DFT results

crystal & symmetry & case & functional & remark & result \\
\hline
hexagonal CdSe & - & uniaxial ε_[11$\bar{2}$0] = +1.5%, ε$_⊥$ = 0 & DFT (r2SCAN) & without LO-TO splitting & highest-frequency Γ mode without LO–TO splitting 180 cm-1 \\
orthorhombic BiGaO$_3$ & Pcca, no. 54 & - & hybrid DFT (HSE06) & - & calculated band gap E$_g$ 3.1 eV \\
trigonal BaCd$_2$N$_2$ & P$\bar{3}$m1, no. 164 & - & DFT (r2SCAN) & - & minimum optical phonon frequency ω$_{min}$ at the Γ point (imaginary modes negative) 85.08 cm-1 \\
hexagonal YbHgSn & P6$_3$mc, no. 186 & ε$_{biax}$ = +1% in the (0001) plane & DFT (r2SCAN) & - & cell parameter a 4.872 Å; c-axis lattice parameter 7.602 Å; density 10.46 g/cc; avg. NN distance r$_{NN}$ 2.986 Å; minimum first-shell coordination distance d$_{min}$ of Sn 2.910 Å; longest Sn bond length in the first coordination shell 3.532 Å \\
tetragonal NaBeP & P4/nmm, no. 129 & - & rSCAN & - & effective mass of electrons 0.44 m₀ \\
CsCl-type FeSi & - & ε$_{biax}$ = +2% in the (001) plane & DFT (r2SCAN) & doubtful & average Fermi velocity 1.568 10⁵ m/s \\
trigonal MoWSi$_2$C$_4$ & P3m1, no. 156 & - & r2SCAN+SOC & - & density of electronic states g(E) within roughly 0.2 eV on either side of the Fermi level 0.410 states/eV per atom \\
trigonal HfNi$_2$P$_2$ & P$\bar{3}$m1, no. 164 & - & DFT (r2SCAN) & - & bulk modulus B$_0$ 177 GPa \\
tetragonal Al$_4$NP$_2$As & P$\bar{4}$m2, no. 115 & - & GFN1-xTB (tight binding) & - & Hill-averaged shear modulus G$_H$ 32.26 GPa; Young's modulus E in the Hill approximation 84.39 GPa; elastic tensor component C$_{11}$ 130.2 GPa; elastic tensor component C$_{12}$ 39.22 GPa; elastic tensor component C$_{13}$ 55.36 GPa; elastic tensor component C$_{33}$ 100.6 GPa \\
tetragonal Ga$_4$AsBi$_3$ & I$\bar{4}$2m, no. 121 & - & r2SCAN-L & - & atomic volume 30 Å³ per atom \\
trigonal Cs$_2$Y$_2$S$_3$Te & P3m1, no. 156 & ε$_{biax}$ = -4.5% in the (0001) plane & DFT (r2SCAN) & - & strain energy E$_s$ 36.58 meV atom⁻¹; ⟨σ$_∥$⟩ (tension positive) -4.417 GPa \\
AcBr2I & Cmcm & - & OFR2 & - & atomic volume 33 Å³ per atom \\
rhombohedral In$_3$Ga$_2$As$_5$ & R3m, no. 160 & - & HISS & - & calculated band gap E$_g$ 0.7 eV \\
hexagonal CsZnP & P6$_3$/mmc, no. 194 & - & MACE-MPA-0 (machine-learned potential) & - & atomic volume 30 Å³ per atom \\
MgHg4Se4Te & I-4m2 & +2.4% biaxial strain in the (001) plane & PET-OMat-S (machine-learned potential) & without LO-TO splitting & highest-frequency Γ mode without LO–TO splitting 253 cm-1 \\
tetragonal HgBe$_4$S$_5$ & I$\bar{4}$m2, no. 119 & [110] axis strained uniaxially by -3% & DFT-PBEsol & without LO-TO splitting & highest-frequency Γ mode without LO–TO splitting 645 cm-1 \\